Simulation summary

When an oxygen–germanium divacancy (VO–VGe) in rutile GeO2 [P42/mnm, No. 136] (charge -1, spin 1/2, about Cs symmetry, nucleus: Ge with 6 O at 1.87 to 1.90 Å, 1.9 Å from the atom with the most spin) is calculated with DD-PBE0 on HSE06 geometries (remark: the isotropic part lacks core polarization), the ⁷³Ge Fermi contact hyperfine interaction is 11.5 MHz and the uniaxial part (A∥ − A_iso)/2 of the Ge-73 hyperfine tensor is 0.28 MHz.